First-principles data

LDA predicts that TiTaSi2 [Pmc21] has a N(E) within ~0.2 eV of E<sub>F</sub> of 0.534 states/eV per atom.
MACE-MPA-0+D3(BJ) (machine-learned potential) gives Te<sub>2</sub>As<sub>2</sub>Se [R-3m, rhombohedral] an atomic volume of 26.4 Å³ per atom.
r²SCAN gives pyrite-type stannic oxide [Pa-3, cubic] an a-axis lattice constant of 5.101 Å, a crystallographic density D<sub>x</sub> of 7.543 g/cm^3 and a ⟨d<sub>NN</sub>⟩ of 2.083 Å. When SnO2 (tetragonal, P42/mnm) is measured, the density is 6950 kg/m³ (293 K).
HSE06 predicts that MnCu<sub>2</sub>Al [Fm-3m, cubic] (with the lattice vectors of MnNi<sub>2</sub>Al) has a N(E) within ~0.2 eV of E<sub>F</sub> of 0.258 states/eV per atom, a spin polarisation in the vicinity of the Fermi level of -16.38 % and a largest local magnetic moment (spin contribution) of 4.125 μB. When unstrained MnCu2Al (Heusler, Fm-3m) is measured, the ordered moment is 4 μB (for Mn).
HSE06 gives CdZn<sub>4</sub>S<sub>3</sub>Te<sub>2</sub> [Imm2, orthorhombic] a lowest q = 0 optical phonon frequency ν<sub>opt</sub> (minus sign if imaginary) of 38.75 cm-1.
PBEsol gives Sc<sub>4</sub>P<sub>3</sub>Se [I4/mmm, tetragonal] a heat of formation of -1.64 eV atom⁻¹.
PET-OMAD-S (machine-learned potential) predicts that In<sub>7</sub>P<sub>2</sub>As<sub>5</sub> [R3m, rhombohedral] has a lowest q = 0 optical phonon frequency ν<sub>opt</sub> (minus sign if imaginary) of 24.95 cm-1, a mean κ<sub>lat</sub> (T = 300 K) of 18.13 W m⁻¹ K⁻¹, a κ<sub>L</sub> perpendicular to c at 300 K of 18.81 W m⁻¹ K⁻¹, a lattice thermal conductivity in the c direction at 300 K of 16.77 W m⁻¹ K⁻¹ and a lattice thermal conductivity (κ<sub>xx</sub> + κ<sub>yy</sub> + κ<sub>zz</sub>)/3 at 300 K with one isotope per element of 18.16 W m⁻¹ K⁻¹.
HISS gives Hf<sub>2</sub>ZrC [C2/m, monoclinic] an atomic volume of 18.6 Å³ per atom.